Calculated properties

We ran ωB97M-V//ωB97X-D3(BJ) on the gas-phase dissociation W(C2Me2)(CO)5⁺ → W(C2Me2)(CO)4⁺ + CO (C2Me2: 2-butyne) (remark: not checked against measurements; far from the other functionals) and found that its energy of dissociation at 0 K is 0.97 eV. We ran ωB97M-V//ωB97X-D3(BJ) on the gas-phase dissociation VCp(OH)⁻ → V(OH) + Cp⁻ (remark: not checked against measurements; the ion is at best metastable) and found that its energy of dissociation at 0 K is 2.50 eV. When the gas-phase dissociation LaEt2(OH)⁻ → LaEt(OH)⁻ + C2H5 is calculated with ωB97M-V//ωB97X-D3(BJ) (remark: not checked against measurements), the energy of dissociation at 0 K is 2.26 eV. When removal of one neutral chlorine atom from TeCl(NiPr2)⁺ in vacuum to leave Te(NiPr2)⁺ is calculated with ωB97M-V//ωB97X-D3(BJ) (remark: not checked against measurements; a ground state's spin is unsure; spin-contaminated; the ion is at best metastable), the energy of dissociation at 0 K is 2.31 eV. We ran ωB97M-V//ωB97X-D3(BJ) on the gas-phase dissociation WOCl4(py)⁺ → WCl4(py) + O⁺ (py: pyridine) (remark: not checked against measurements) and found that its energy of dissociation at 0 K is 9.92 eV. When the gas-phase dissociation MnCp(CO)(CNMe)⁺ → Mn(CO)(CNMe)⁺ + Cp (CNMe: methyl isocyanide) is calculated with ωB97M-V//ωB97X-D3(BJ) (remark: not checked against measurements; a ground state's spin is unsure), the energy of dissociation at 0 K is 3.21 eV. When the gas-phase dissociation Cr(CO)4(NMe3)⁺ → Cr(CO)3(NMe3) + CO⁺ is calculated with ωB97M-V//ωB97X-D3(BJ) (remark: not checked against measurements; far from the other functionals; the double hybrid and the other functionals disagree; a ground state's spin is unsure), the energy of dissociation at 0 K is 9.20 eV. We ran ωB97M-V//ωB97X-D3(BJ) on the gas-phase dissociation CoCp(CO)(OH2)⁺ → Co(CO)(OH2)⁺ + Cp (remark: not checked against measurements) and found that its energy of dissociation at 0 K is 2.80 eV. We ran ωB97M-V//ωB97X-D3(BJ) on the gas-phase dissociation Cr(CO)5(CNMe)⁺ → Cr(CO)5⁺ + CNMe (CNMe: methyl isocyanide) (remark: not checked against measurements; far from the other functionals; the double hybrid and the other functionals disagree; a ground state's spin is unsure) and found that its energy of dissociation at 0 K is 2.34 eV. When the gas-phase dissociation LaCp2H⁺ (rearranged) → LaCp2⁺ + H is calculated with ωB97M-V//ωB97X-D3(BJ) (remark: not checked against measurements), the energy of dissociation at 0 K is 0.96 eV. When the gas-phase dissociation Pt(CO)2(PMe3)⁺ → Pt(CO)(PMe3)⁺ + CO is calculated with ωB97M-V//ωB97X-D3(BJ) (remark: not checked against measurements; far from the other functionals), the energy of dissociation at 0 K is 1.17 eV. When the gas-phase dissociation V(NHMe)4⁺ → V(NHMe)3 + NHMe⁺ (rearranged) is calculated with ωB97M-V//ωB97X-D3(BJ) (remark: not checked against measurements), the energy of dissociation at 0 K is 2.57 eV.